First-principles data

| formula | symmetry | method | ΔH$_f$ [eV atom⁻¹] |
|---|---|---|---|
| BaSc(AsO4)2 | C2/m | DFT-r2SCAN | -2.2 |
| La$_4$Ir$_2$I$_3$ | P$\bar{3}$m1 | r2SCAN+rVV10 | -1.3 |